According to r2SCAN+rVV10, Ag2 Pd1 Sn4 (C2/m) has an atomic volume of 23 Å3/atom.

At the r²SCAN level, Hf6 N1 P2 (C2/m) shows an atomic volume of 17 Å3/atom.